Simulation summary

| Formula | Case | Theory | Remark | Stretched Si-H bond length in the TS geometry (bond breaking) [Å] | Imaginary frequency of the transition state (magnitude, rigid slab) [cm^-1] | q_Bader(ads) at the TS [e] | ZPE correction to E_a,fwd [eV] |
|---|---|---|---|---|---|---|---|
| Si3H8* → SiH3SiH2SiH2* + H* on F-precovered, Si-terminated TaSi2(10-12) (15.7 F/nm²) | 1.53 nm² cell | rev-vdW-DF2 | the layer has a lower arrangement that the search missed; the surface itself rearranges; counts from the reactant's rearranged layer; the search may have missed a lower arrangement of the layer; may include a further rebuilding of the surface | 1.92 | 453 | -0.11 | -0.02 |
| elementary reaction SiH2I2* → SiHI2* + H* on the Si-terminated (111) surface of C54-phase TiSi2 at a preadsorbed F coverage of 15.4 nm⁻² | 1.36 nm² cell | rev-vdW-DF2 | the layer has a lower arrangement that the search missed; the surface itself rearranges; counts from the reactant's rearranged layer; the top may be too high, as its layer is in a higher form than the reactant's; may include a further rebuilding of the surface | 2.87 | 479 | -0.14 | -0.09 |